Calculated properties

| Formula | Symmetry | Theory | Density of states at the Fermi energy [per eV per atom] |
|---|---|---|---|
| V5Cr4Ni | P4/mmm | r2SCAN meta-GGA | 0.82 |